Computed values

We ran r²SCAN on an extra Rh atom in organosilicate glass (SiCOH) whose bridges are one-quarter CH2 (charge state -1, EF at midgap, averaged over the lowest-energy site of each cell) (remark: not checked against measurements; the glass is a bond-switching model) and found that its E_sol vs. bulk Rh is 3.91 eV and its solution energy relative to a free Rh atom is -1.49 eV.

When an O atom (bonded to 2 Ga and 2 Zn; 3.57 Å from the defect) at an O vacancy holding two H (charge +2; as one H on metal and a hydroxyl; the missing O was bonded to 2 Ga and 1 Zn; nearest metals Ga at 1.5 Å, Zn at 2.4 Å, Ga at 2.5 Å, Zn at 3.1 Å and Zn at 3.3 Å) in amorphous Ga-Zn-O with Ga:Zn = 1:1 is calculated with LAK on r²SCAN geometries (remark: such values missed their lab check; a learned potential made the glass), the ¹⁷O quadrupolar coupling constant C_Q is 2.27 MHz.

When gaseous CH2FCF2 (name: 1,1,2-trifluoroethyl radical) is calculated with G0W0@ωB97X-D3(BJ)//ωB97X-D3(BJ) (remark: not checked against measurements), the vertical ionization energy from occupied level 1 (counted from the HOMO, degenerate levels as one) is 10.0 eV, the vertical ionization energy from occupied level 2 (counted from the HOMO, degenerate levels as one) is 14.0 eV, the vertical ionization energy from occupied level 3 (counted from the HOMO, degenerate levels as one) is 14.2 eV, the vertical ionization energy from occupied level 4 (counted from the HOMO, degenerate levels as one) is 16.0 eV, the vertical ionization energy from occupied level 5 (counted from the HOMO, degenerate levels as one) is 16.4 eV and the vertical ionization energy from occupied level 6 (counted from the HOMO, degenerate levels as one) is 16.7 eV.

When an H atom (neighbours In at 1.84 Å (which has 4 O), In at 2.05 Å (5 O), Ga at 2.19 Å (3 O); nearest O at 2.64 and 2.72 Å) at an O vacancy holding one H (charge 0; as H on metal; the missing O was bonded to 2 In and 2 Ga; nearest metals Ga at 1.8 Å, In at 2.0 Å, In at 2.3 Å, Ga at 2.5 Å and Ga at 3.7 Å) in amorphous In-Ga-O with In:Ga = 1:2 is calculated with HSE06 on r²SCAN geometries (remark: a learned potential made the glass; it may ionize in a larger cell; this form is never the stable one in HSE06), the local s spin magnetization inside the PAW sphere is 0.016 electrons.

When gaseous NbMe5 (name: pentamethylniobium) is calculated with CCSD(T)//ωB97X-D3(BJ) (remark: not checked against measurements), the vertical ionization potential is 9.03 eV, the adiabatic ionization energy is 7.96 eV, the vertical first electron affinity is 0.60 eV, the adiabatic electron affinity is 0.96 eV and the anion VDE is 1.17 eV.

We ran GGA-PBEsol on a lone Nb ad-atom on Zr(0001) (remark: the same calculation in r2SCAN+rVV10 missed its lab check on barriers; probably depends on the cell's size) and found that its barrier for replacement of a surface-layer atom by the adatom (exchange process) is 0.343 eV.

When the IrAl(110)/O-terminated α-quartz SiO2(0001) coincidence interface with Si substituted on Al sites (solute on the most open Al site, one per 1.27 nm², 10:6 cell match, 0° rotation, SiO2 strain 1.4% and -0.6%) is calculated with r²SCAN (remark: not checked against measurements; an idealized interface, with no sites tried inside the SiO2; the partner has distorted; the host has moments that may be an artifact), the segregation energy from substitutional solution in the IrAl bulk (negative when the solute is bound) is -1.39 eV.

We ran PBEsol on r²SCAN geometries on the recoil ejection of F from the surface of fluorinated bixbyite In2O3(111), with 3.4 bridging F per nm² (kick 25° from the outward normal at a random open azimuth to the F atom, which has 2 F-In bonds to the surface and is outermost, 1.78 nm² cell at 0 K) (remark: not checked against measurements) and found that its unrelaxed removal energy of neutral F (all atoms fixed) is 5.03 eV.